Calculated properties

When Ca$_{3}$La$_{3}$AlGa$_{2}$Si$_{3}$ (C2, monoclinic) is calculated with r2SCAN+SOC, the mean atomic volume is 26 Å^3/atom.
When O3-LiMoO$_{2}$ (under 2 GPa pressure) is calculated with PBEsol+DMFT, the long-time d-shell moment in the paramagnet (maximum over sites) is 0.127 μB, the instantaneous d-shell moment (maximum over sites) is 1.620 μB and the mass enhancement factor is 1.154.
When VTaO$_{5}$ (C2/c, monoclinic) is calculated with DFT-HSE06, the heat of formation is -2.7 eV per atom.
When SrNiCuSi (R3m, rhombohedral) (cell parameters taken from SrNiCuGa) is calculated with DFT-HSE06, the calculated energy band gap is 0.0 eV.
We ran PET-OMAD-S (machine-learned potential) on CuYGe (P6$_{3}$mc, hexagonal) and found that its arithmetic mean of the Voigt and Reuss shear moduli is 54.70 GPa, its E$_{Hill}$ is 136.4 GPa, its elastic stiffness c11 is 189.7 GPa, its elastic stiffness c12 is 61.93 GPa, its elastic stiffness c13 is 65.78 GPa and its elastic stiffness c33 is 92.54 GPa.
We ran DFT-r2SCAN on Y$_{4}$N$_{2}$Br$_{3}$Cl$_{3}$ (Cm, monoclinic) and found that its heat of formation is -2.3 eV per atom.
When Hf$_{2}$Zr$_{2}$C (P$\bar{3}$m1, trigonal) is calculated with DFT (LDA), the density of states N(E) averaged over approximately E$_{F}$ ± 0.2 eV is 0.639 states/eV per atom.
We ran DFT-HSE06 on KAgZn3O4 (Cm) (+0.8% biaxial strain in the (010) plane) and found that its mean atomic volume is 14 Å^3/atom.